Crystal & Space group & System & Functional & Remark & Result \\
\hline
ZrMoC$_{2}$ & No. 123 & (001)-plane biaxial strain: +1.5%, cell clamped out of plane & DFT-PBEsol & - & N(E) within ~0.2 eV of E$_{F}$ 0.435 states/eV per atom; mean Fermi velocity ⟨v$_{F}$⟩ 6.178 10⁵ m/s; mean in-plane stress σ$_{∥}$ (positive = tensile) 10.21 GPa \\
TiCo$_{2}$Al & No. 123 & - & DFT-PBEsol & - & N(E) within ~0.2 eV of E$_{F}$ 0.697 states/eV per atom; mean Fermi velocity ⟨v$_{F}$⟩ 2.809 10⁵ m/s \\
TiNbO$_{4}$ & No. 115 & - & DFT-PBEsol & - & N(E) within ~0.2 eV of E$_{F}$ 0.702 states/eV per atom; spin polarization near the Fermi level 84.46 %; maximum local spin moment 0.354 μ_B \\
RuCoSi$_{4}$ & No. 166 & at p = 3 GPa & DFT-r2SCAN & - & N(E) within ~0.2 eV of E$_{F}$ 0.280 states/eV per atom \\
PdCoSi$_{4}$ & No. 123 & (001)-plane biaxial strain: +2.25%, cell clamped out of plane & DFT (LDA) & - & N(E) within ~0.2 eV of E$_{F}$ 0.238 states/eV per atom \\
monoclinic titanium monoxide & - & (001) in-plane biaxial strain of +1% & GFN1-xTB (tight binding) & doubtful: it relaxed to a cell whose proportions differ from the given one's by over 8% & N(E) within ~0.2 eV of E$_{F}$ 1.292 states/eV per atom; elastic strain energy 1.522 meV atom⁻¹; mean in-plane stress σ$_{∥}$ (positive = tensile) 1.901 GPa \\
Hf3Nb2C5 & I4/mmm & - & DFT-r2SCAN & - & N(E) within ~0.2 eV of E$_{F}$ 0.254 states/eV per atom \\
Ag$_{3}$Sb & No. 221 & at p = 10 GPa & DFT-PBEsol & - & N(E) within ~0.2 eV of E$_{F}$ 0.273 states/eV per atom \\
TiAlO3 & R3c & - & DFT-PBEsol & - & N(E) within ~0.2 eV of E$_{F}$ 0.499 states/eV per atom; spin polarization near the Fermi level 99.57 %; maximum local spin moment 0.876 μ_B \\
Ba$_{2}$ZrNbO$_{6}$ & No. 123 & using the Sr$_{2}$ZrNbO$_{6}$ cell parameters & DFT-PBE & - & N(E) within ~0.2 eV of E$_{F}$ 0.219 states/eV per atom \\
AlCu & P63/mmc & on the lattice of SnCu & rVV10 & - & N(E) within ~0.2 eV of E$_{F}$ 0.545 states/eV per atom; mean Fermi velocity ⟨v$_{F}$⟩ 8.506 10⁵ m/s \\
WC-type molybdenum phosphide & - & -2.4% axial strain along [0001] at fixed cross-section & DFT-PBEsol & - & N(E) within ~0.2 eV of E$_{F}$ 0.385 states/eV per atom; mean Fermi velocity ⟨v$_{F}$⟩ 6.334 10⁵ m/s; elastic strain energy 13.98 meV atom⁻¹; uniaxial normal stress (compression negative) -13.35 GPa \\
VMoC$_{2}$ & No. 123 & - & DFT-PBEsol & - & N(E) within ~0.2 eV of E$_{F}$ 0.566 states/eV per atom; mean Fermi velocity ⟨v$_{F}$⟩ 5.303 10⁵ m/s \\
AgCuSnSe$_{3}$ & No. 8 & uniaxial strain ∥ [100]: -0.75% & PBE+D3 & - & N(E) within ~0.2 eV of E$_{F}$ 0.106 states/eV per atom; elastic strain energy 0.178 meV atom⁻¹; uniaxial normal stress (compression negative) -0.424 GPa \\
LiTiO$_{2}$ & No. 160 & - & DFT (LDA) & - & N(E) within ~0.2 eV of E$_{F}$ 0.394 states/eV per atom; mean Fermi velocity ⟨v$_{F}$⟩ 3.868 10⁵ m/s \\
HfSiTe (hafnium silicon telluride) & - & 2D slab, under an in-plane biaxial strain of +1% & optB88-vdW & doubtful & N(E) within ~0.2 eV of E$_{F}$ 0.291 states/eV per atom \\
PbSnTe$_{2}$ & No. 51 & (001) in-plane biaxial strain of -1% & WC & doubtful & N(E) within ~0.2 eV of E$_{F}$ 0.104 states/eV per atom \\
silicon-II & - & uniaxial strain ∥ [110]: +2.4% & GFN1-xTB (tight binding) & - & N(E) within ~0.2 eV of E$_{F}$ 0.537 states/eV per atom; mean Fermi velocity ⟨v$_{F}$⟩ 8.132 10⁵ m/s; elastic strain energy 5.701 meV atom⁻¹; uniaxial normal stress (compression negative) 4.599 GPa \\
ordered PbGe$_{0.25}$Sn$_{0.75}$ & No. 3 & uniaxial strain ∥ [001]: +1% & DFT (LDA) & - & N(E) within ~0.2 eV of E$_{F}$ 0.123 states/eV per atom; elastic strain energy 0.376 meV atom⁻¹; uniaxial normal stress (compression negative) 0.396 GPa \\
CrNbS$_{4}$ & No. 65 & (001) in-plane biaxial strain of -2.25% & DFT (LDA) & - & N(E) within ~0.2 eV of E$_{F}$ 0.555 states/eV per atom; spin polarization near the Fermi level 14.51 %; maximum local spin moment 2.124 μ_B \\
AgAu$_{4}$In & No. 187 & - & revTPSS & - & N(E) within ~0.2 eV of E$_{F}$ 0.277 states/eV per atom \\
Mg$_{5}$In & No. 189 & (0001)-plane biaxial strain: +2.4%, cell clamped out of plane & DFT-PBE & doubtful & N(E) within ~0.2 eV of E$_{F}$ 0.433 states/eV per atom; elastic strain energy 6.597 meV atom⁻¹ \\
CuInTe$_{2}$ (copper indium telluride) & No. 166 & - & r2SCAN+D3(BJ)-ATM+SOC & - & N(E) within ~0.2 eV of E$_{F}$ 0.550 states/eV per atom; mean Fermi velocity ⟨v$_{F}$⟩ 6.172 10⁵ m/s \\
Pb2TeS & P4/mmm & - & PW91 & doubtful & N(E) within ~0.2 eV of E$_{F}$ 0.375 states/eV per atom; mean Fermi velocity ⟨v$_{F}$⟩ 6.563 10⁵ m/s \\